First-principles data

Calculations on an Y substitutional on Al in ScAl (Pm-3m) (element-rich limits at μi = μi(pure element) or where a vacancy formation energy reaches zero, other compounds neglected) with PBEsol on r2SCAN geometries (remark: not checked against measurements) yield a solution energy (Sc-rich, Y from bulk Y) of 0.79 eV and a solution energy (Al-rich, Y from bulk Y) of 1.73 eV.

Calculations on atomic H adsorbed on Co/Si-terminated CoSi(100) precovered with 3.2 Me-amd per nm² (1.56 nm² cell, Me-amd: N,N'-dimethylacetamidinate) with RPBE//rev-vdW-DF2 (remark: the same calculation in rev-vdW-DF2 missed its lab check on clean surfaces; the layer rearranges into a lower form than its reference; the clean surface's cell may differ in width) yield a change in adsorption energy from the clean surface (positive if weaker) of -0.06 eV.

Calculations on Sn on Nb's site in NbB2 (P6/mmm) with PBEsol on r2SCAN geometries (remark: not checked against measurements) yield a solution energy (against bulk Sn and bulk Nb) of 6.83 eV.

With HSE06 ΔSCF on r2SCAN geometries, we obtain for an In atom (neighbours O at 2.06, 2.11, 2.14 and 2.24 Å; H at 1.81 Å; nearest metal Ga at 3.05 Å; 1.81 Å from the defect) at an O vacancy holding one H (charge +1; as H on metal; the missing O was bonded to 3 In; nearest metals In at 1.9 Å, In at 2.1 Å, In at 2.3 Å, In at 3.1 Å and Ga at 3.3 Å) in a-InGaZnO (In:Ga:Zn = 2:1:1) (remark: not checked against measurements; a learned potential made the glass; without the cell's charged background, about 0.2 eV higher per unit of positive charge) a core-level In 3d binding-energy shift (relative to its element's mean in the defect-free film) of 0.37 eV.

With HSE06 ΔSCF on r2SCAN geometries, we obtain for a Ga atom (neighbours O at 1.79, 1.81 and 1.90 Å; H at 1.69 Å; nearest metal Ga at 3.11 Å; 1.69 Å from the defect) at an O vacancy holding two H (charge +2; as one H on metal and a hydroxyl; the missing O was bonded to 2 In and 1 Ga; nearest metals Ga at 1.8 Å, In at 2.1 Å, In at 2.5 Å, Ga at 2.9 Å and Zn at 3.1 Å) in a-InGaZnO (In:Ga:Zn = 2:3:1) (remark: not checked against measurements; a learned potential made the glass; without the cell's charged background, about 0.2 eV higher per unit of positive charge) a core-level Ga 2p binding-energy shift (relative to its element's mean in the defect-free film) of 0.59 eV.

Calculations on an O atom (bonded to 2 In and 2 Ga at 1.94 to 2.31 Å) in a-InGaZnO (In:Ga:Zn = 1:4:1) (sample 7, generated by quenching, no defect introduced) with DFT-r2SCAN (remark: such values missed their lab check; a learned potential made the glass) yield a quadrupole coupling C_Q of ¹⁷O of 1.37 MHz and a field-gradient asymmetry η of 0.39.

Calculations on loss of a C atom from CCO* to the Al/Ru-terminated RuAl(110) surface, leaving CO* + C* with r2SCAN+rVV10//rev-vdW-DF2 (remark: not checked against measurements; the slab's lower magnetic state isn't used) yield a reaction energy (each species adsorbed separately) of -1.29 eV.

With r2SCAN on HSE06 geometries, we obtain for a pair made of a Sn substitutional on Si and the Cu interstitial in alpha-quartz silica (charge +2, spin 1/2, about C1 symmetry, nucleus: O with 1 Si at 1.67 Å, 1 Cu at 1.87 Å and 1 Sn at 2.00 Å, 1.87 Å from the atom with the most spin) a quadrupole coupling eQVzz/h of ¹⁷O of 5.48 MHz and a net spin on the atom (in its Voronoi cell) of 0.078 electrons.

Calculations on the removal of one surface atom as H2O(g) on aminated monoclinic HfO2(001), with 3.8 bridging NH2 and 3.8 bridging OH per nm², after adsorbing 5.7 HF per nm² (1.05 nm² cell) with r2SCAN+rVV10 (remark: not checked against measurements; a rebuilt layer, which a real surface needn't reach; an upper bound; the starting surface has a lower form) yield a removal energy (at the easiest site found, with any ligands taken from the surface) of 1.68 eV.

Calculations on a Ga vacancy near the interface of HfO2 on GaN(0001) (1.6 Å into the GaN from interface 2, the N face, (000-1), of GaN against HfO2, at a site bonded to 4 N) with HISS (remark: one site in one model; shallow levels aren't counted; includes a wider rearrangement of the stack; the defect moves or rebonds away from this site) yield a stable charge with the Fermi level at the VBM of GaN of 4 e and a stable charge with the Fermi level at the CBM of GaN of -3 e.

Calculations on one Sr atom on unsupported monolayer h-BN with a hole formed by removing one N and its three neighbours, its 6 rim atoms each bonded to one H (at the energy maximum along the penetration reaction coordinate) with r2SCAN+rVV10 yield a distance from the sheet's mid-plane of 0.02 Å, a Bader charge of Sr of 0.67 e, a Hirshfeld moment of Sr of 0.03 μB, a net spin moment of 0.0 μB, a shortest Sr-H distance of 2.27 Å and a shortest Sr-N distance of 2.56 Å.

Calculations on randomly placed Mo atoms on Al sites in aluminum (Al) (Fm-3m) (c = 2.9/100 per lattice site) with DFT-PBEsol yield a density of states at the Fermi level of 0.40 states/(eV atom).